{"formula": "Sr3SbAs", "sg": "P21/c, no. 14", "xc": "r2SCAN+rVV10", "electron DOS effective mass [m_0]": 0.24, "effective conduction band density of states (300 K) [per cm³]": 3e+18, "ΔE to next CB [eV]": 0.34, "hole effective mass mp* [m_0]": 1.6, "m*_DOS,h [m_0]": 3.0, "effective density of states in the valence band at 300 K [per cm³]": 1.3e+20}
{"formula": "PaBr4F", "sg": "I4/m, no. 87", "xc": "r2SCAN+rVV10 shifted to the HSE06 gap", "ordinary refractive index at 589 nm": 2.13, "index of refraction along c at a wavelength of 589 nm": 1.70}
{"formula": "TiPt2Zn2", "sg": "Cmmm", "xc": "r²SCAN", "interband ε2 at 0.5 eV": 25, "interband ε2 at 0.75 eV": 37, "interband ε2 at 1 eV": 28, "interband ε2 at 1.25 eV": 27, "interband ε2 at 1.5 eV": 26, "interband ε2 at 2 eV": 15}
{"formula": "MnAsSe", "sg": "P21/c, no. 14", "xc": "r²SCAN", "N_3d(EF) of Mn in states/(eV·Mn atom)": 0.14, "N_4s(EF) of As in states/(eV·As atom)": 0.012, "N_4p(EF) of As in states/(eV·As atom)": 0.36, "N_4p(EF) of Se in states/(eV·Se atom)": 0.14}
{"formula": "MgInF6", "sg": "Fm-3m", "xc": "r²SCAN", "intensity reflection coefficient at 450 nm [%]": 1, "intensity reflection coefficient at 550 nm [%]": 0.0, "intensity reflection coefficient at 633 nm [%]": 0.0, "intensity reflection coefficient at 650 nm [%]": 0.0}
{"formula": "RuRhCa2O6", "sg": "P21/c, no. 14", "xc": "r2SCAN shifted to the HSE06 gap", "principal index of refraction at λ = 589 nm with vibration direction 5° from c": 3.17, "RI at 589 nm (along b)": 3.14, "RI at 589 nm (almost normal to the bc plane)": 3.46}
{"formula": "AgZr2La", "sg": "P4mm, no. 99", "xc": "r²SCAN", "unscreened plasma frequency [eV]": 3.60, "RMS Fermi velocity [×10⁵ m/s]": 3.87, "λ × ρ0 [×10⁻¹⁶ Ω m²]": 15.6, "minimum plasma frequency [eV]": 2.98, "max. plasma freq. [eV]": 3.88, "resistivity × MFP along the best axis [×10⁻¹⁶ Ω m²]": 13.5}
{"formula": "AlNb2B6", "sg": "P6/mmm, no. 191", "xc": "r²SCAN", "interband ε2 at 0.5 eV": 57, "interband ε2 at 0.75 eV": 51, "interband ε2 at 1 eV": 26, "interband ε2 at 1.25 eV": 21, "interband ε2 at 1.5 eV": 24, "interband ε2 at 2 eV": 23}